Computed values

We ran r2SCAN+rVV10 on MoO₂Cl₂/Ge(111):H, with each top-layer Ge bonded to a single H (coverage 0.80 per nm², intact) and found that its min. nonbonded d(Mo···H), Mo in adsorbate, H in surface is 2.59 angstrom, its largest Mo-Cl bond length change, adsorbed minus free molecule is 0.008 angstrom and its largest Mo-O bond length change, adsorbed minus free molecule is 0.006 angstrom.